Crystal, Case, Theory, Remark, log10 of the relative uptake rate on Ru(0001) versus SiOCH at 250 °C
"uncovered Ru(0001) compared with a SiOCH surrogate, methylated amorphous SiO2 carrying 2.8 Si-bound CH3 and 1.4 OH per nm²", "initial uptake of bis(acetylacetonato)dicarbonylruthenium after the inhibitor aniline (100 Pa; a full layer wherever it stays), precursor supplied at 10 Pa", transition-state theory on optB88-vdW//r2SCAN+rVV10 (no better than guessing on published processes), "r2SCAN+rVV10 missed its lab check on sticking probabilities; first steps on ideal surfaces, not a film's selectivity; one patch of a glass that a learned potential made; the slab may have a lower form; this approach missed its lab check on selectivity; uptake on Ru(0001) may be too high; uptake on SiOCH is rough", 7.9